Calculated properties

Task: estimate the DFT (PBEsol) result for a single Zn adatom on a pseudomorphic Zn monolayer on Cu(100) (remark: not checked against measurements; the added element's arrangement is assumed).
Answer: minimum activation energy for surface diffusion by hopping 0.242 eV and E_exch, barrier for swapping with a top-layer atom 0.159 eV